With r2SCAN+rVV10, we obtain for hexafluoroacetylacetone (enol) adsorbed on GaN(0001), with NH2 on three in four of the top Ga atoms and NH3 on the rest (coverage 0.95 per nm², intact) (remark: the slab has an unscreened polarization field; at best metastable, as a reacted form is lower in r2SCAN+rVV10) a shortest nonbonded O···H distance between adsorbate O and surface H of 2.44 Å.